Simulation summary

Q: What does r2SCAN give for rhombohedral Cd2 Mg1 Te4 Zn1 (R3m, No. 160)?
A: The directional harmonic mean hole mass ⟨1/m_h*⟩⁻¹ is 0.297 m_e.

Task: estimate the SG4 result for monoclinic Ge1 In2 O7 Sn1 (Cm, No. 8).
Answer: directional harmonic mean hole mass ⟨1/m_h*⟩⁻¹ 2.099 m_e

Task: estimate the mBJ result for trigonal Cd4 Hg2 S5 Se1 (P3m1, No. 156).
Answer: directional harmonic mean hole mass ⟨1/m_h*⟩⁻¹ 0.426 m_e

Q: What does rVV10 give for triclinic C4H4TlI3N2 (P-1, No. 2) (at 4 GPa) (remark: doubtful)?
A: The directional harmonic mean hole mass ⟨1/m_h*⟩⁻¹ is 1.806 m_e.

Q: What does r²SCAN+rVV10 give for Ba2CdZnO2S2 (P3m1) (remark: doubtful)?
A: The directional harmonic mean hole mass ⟨1/m_h*⟩⁻¹ is 0.728 m_e.

Q: What does rev-vdW-DF2 give for orthorhombic S (Cmcm, No. 63) (at 3 GPa)?
A: The directional harmonic mean hole mass ⟨1/m_h*⟩⁻¹ is 0.389 m_e.

Task: estimate the PBEsol result for rhombohedral B2 Ga2 N5 Sc1 (R3m, No. 160).
Answer: directional harmonic mean hole mass ⟨1/m_h*⟩⁻¹ 0.699 m_e and median energy of optical excitations 7.479 eV

Task: estimate the vdW-DF-C09 result for alpha-SnSe.
Answer: directional harmonic mean hole mass ⟨1/m_h*⟩⁻¹ 0.311 m_e
When it is measured, the hole mass is 0.15 m_e (orthorhombic, distorted NaCl).

Q: What does r²SCAN+D3(BJ) give for rhombohedral B1 Se1 (R-3m, No. 166) (at 2 GPa)?
A: The directional harmonic mean hole mass ⟨1/m_h*⟩⁻¹ is 0.474 m_e.

Task: estimate the LMBJ result for monoclinic C4 Se6 (P21/c, No. 14).
Answer: directional harmonic mean hole mass ⟨1/m_h*⟩⁻¹ 1.428 m_e

Q: What does AM05 give for trigonal Mg3 Se4 Te2 Zn3 (P3m1, No. 156) (on the lattice of Mg3Cd3Se4Te2)?
A: The directional harmonic mean hole mass ⟨1/m_h*⟩⁻¹ is 0.467 m_e.

Task: estimate the PBEsol+D3(BJ) result for CClN (Pmmn) (at 1.5 GPa) (remark: doubtful).
Answer: directional harmonic mean hole mass ⟨1/m_h*⟩⁻¹ 1.957 m_e

Task: estimate the LDA result for monoclinic Pt2 S6 Zr1 (C2/m, No. 12).
Answer: directional harmonic mean hole mass ⟨1/m_h*⟩⁻¹ 1.926 m_e

Task: estimate the revTPSS result for monoclinic Ca4 Ge1 S6 Sn1 (C2/m, No. 12).
Answer: directional harmonic mean hole mass ⟨1/m_h*⟩⁻¹ 0.386 m_e

Q: What does PBEsol give for monoclinic Ba2 Bi2 O5 (P21/c, No. 14) (-0.75% uniaxial strain along [010])?
A: The directional harmonic mean hole mass ⟨1/m_h*⟩⁻¹ is 1.347 m_e, the E(ε) − E(0) is 0.232 meV per atom and the stress along the uniaxial loading direction (positive for tension) is -0.537 GPa.

Q: What does r2SCAN give for orthorhombic Br4 In1 Na2 Tl1 (Imma, No. 74) (remark: doubtful)?
A: The directional harmonic mean hole mass ⟨1/m_h*⟩⁻¹ is 1.823 m_e.

Q: What does HSE06 give for Li2NiPbO4 (P2/m) (remark: doubtful)?
A: The directional harmonic mean hole mass ⟨1/m_h*⟩⁻¹ is 1.306 m_e.

Task: estimate the r2SCAN result for orthorhombic Ag1 C1 N1 Se1 (Pnnm, No. 58).
Answer: directional harmonic mean hole mass ⟨1/m_h*⟩⁻¹ 0.696 m_e

Task: estimate the LDA result for tetragonal Ba1 H1 Li1 O1 (P4/nmm, No. 129).
Answer: directional harmonic mean hole mass ⟨1/m_h*⟩⁻¹ 0.919 m_e

Task: estimate the rev-vdW-DF2 result for rhombohedral La2 S1 Te2 (R-3m, No. 166) (-1.5% biaxial strain in the (0001) plane).
Answer: directional harmonic mean hole mass ⟨1/m_h*⟩⁻¹ 0.566 m_e, E(ε) − E(0) 3.074 meV per atom and mean biaxial stress (tension positive) -0.935 GPa

Task: estimate the vdW-DF3-opt2 result for rhombohedral Bi2 Cu3 K1 Rb2 (R-3m, No. 166).
Answer: directional harmonic mean hole mass ⟨1/m_h*⟩⁻¹ 0.634 m_e

Q: What does LDA give for triclinic Cl1 Te1 (P-1, No. 2)?
A: The directional harmonic mean hole mass ⟨1/m_h*⟩⁻¹ is 1.823 m_e.

Q: What does mBJ give for Y2SiMoO8 (I-4) (remark: doubtful)?
A: The directional harmonic mean hole mass ⟨1/m_h*⟩⁻¹ is 4.472 m_e.

Q: What does optB88-vdW give for tetragonal Au1 F1 Pb1 Se1 (P4/nmm, No. 129)?
A: The directional harmonic mean hole mass ⟨1/m_h*⟩⁻¹ is 0.433 m_e.